Compound; Case; Theory; Result
transition state of the gas-phase protolysis MoCp2Cl2 + N2H4 → Mo(NH2NH)CpCl2 + CpH; elementary step 2/2, S = 1 spin surface; ωB97X-D3(BJ); "H-C distance (bond that the reaction forms) 1.48 Å; H-C Mayer bond order (bond that the reaction forms) 0.53"
an intermediate of the gas-phase protolysis Ti(CH3)2Cp2 + HI → Ti(CH3)2CpI + CpH; singlet, whose only reacting bonds are the old Ti-C and the new H-C; ωB97X-D3(BJ); "H-C distance (bond that the reaction forms) 1.19 Å; H-C Mayer bond order (bond that the reaction forms) 0.64"
the transition state of the gas-phase protolysis Al(CH3)I2 + HI → AlI3 + CH4; singlet path; ωB97X-D3(BJ); "H-C distance (forming bond) 1.67 Å; H-C Mayer bond order (forming bond) 0.18"